We ran PBEsol on In2NAs in P3m1, No. 156 and found that its average DOS within approximately ±0.2 eV of the Fermi level is 0.190 states/eV per atom and its average Fermi velocity is 3.888 10⁵ m/s.
We ran PBE on Pb2SbBr in P4/mmm (on the lattice of Pb2SbCl) and found that its average DOS within approximately ±0.2 eV of the Fermi level is 0.254 states/eV per atom.